- O₂_ads → 2 O_ads on Ir(111) (preadsorbed acac, 3.1 nm⁻²), 1.61 nm² cell, acac: acetylacetonate: r2SCAN+rVV10//rev-vdW-DF2 (remark: the same calculation in rev-vdW-DF2 missed its lab check on clean surfaces' barriers; the layer rearranges into a lower form than its reference; an adsorbed state may be short-lived; the layer has a lower arrangement that the search missed; counts from the reactant's rearranged layer; the search may have missed a lower arrangement of the layer) activation barrier from the adsorbed reactant 0.12 eV
- reaction HI* → H* + I* on Mo(110) precovered with 1.7 PhEt per nm², 1.75 nm² cell, PhEt: ethylbenzene: rev-vdW-DF2 (remark: this method missed its lab check on clean surfaces' barriers; the search may have missed a lower arrangement of the layer; the saddle is mainly another motion than the bond's breaking) activation barrier from the adsorbed reactant 0.03 eV, reverse activation barrier from the separately adsorbed products 2.56 eV
- elementary step SiH₄* → SiH₃* + H* on Cl-covered Ru(0001) with 6.9 preadsorbed Cl atoms per nm², 1.02 nm² surface supercell: r2SCAN+rVV10//rev-vdW-DF2 (remark: the same calculation in rev-vdW-DF2 missed its lab check on clean surfaces' barriers; it may split as it lands) activation barrier from the adsorbed reactant 0.17 eV
- elementary step SiH₂OC(CH₃)(CHC(CH₃)(O))* → SiHOC(CH₃)(CHC(CH₃)(O))* + H* over the Rh(100) slab: r2SCAN+rVV10//rev-vdW-DF2 (remark: the same calculation in rev-vdW-DF2 missed its lab check) activation barrier from the adsorbed reactant 0.26 eV